Computed values

PBEsol (partly with r²SCAN force constants) + T-matrix and Boltzmann transport run on 3C-CSi in F-43m, #216, substitutional rhenium impurity at the carbon site (ReC), Q = +1 e, N_unpaired = 2, off-site relaxation of Re, free-carrier scattering omitted, N_defect = 1 x 10^20 cm^-3 (remark: the same calculation in r2SCAN missed its lab check on dopants that give free carriers; leaves out scattering by the defect's spin or reorientation; from a small supercell, whose images affect the defect strongly) finished: avg. phonon-defect scattering rate (ΔM only, f = 2 THz) = 5.0 ns⁻¹, avg. phonon-defect scattering rate (ΔM only, f = 3 THz) = 76 ns⁻¹, avg. phonon-defect scattering rate (ΔM only, f = 4 THz) = 800 ns⁻¹, avg. phonon-defect scattering rate (ΔM only, f = 6 THz) = 110 ns⁻¹, avg. phonon-defect scattering rate (ΔM only, f = 8 THz) = 66 ns⁻¹, avg. phonon-defect scattering rate (ΔM only, f = 12 THz) = 94 ns⁻¹
PBEsol (partly with r²SCAN force constants) + T-matrix and Boltzmann transport run on GaInO4Zn in R3m, #160, substitutional boron impurity at the gallium site (BGa), 1×10²⁰ cm⁻³ of off-center boron in the +2 charge state, ordered host model, no scattering by free electrons or holes (remark: the same calculation in r2SCAN missed its lab check on dopants that give free carriers; the real, disordered material conducts heat much less well) finished: avg. phonon-defect scattering rate (ΔM only, f = 1.5 THz) = 0.37 ns⁻¹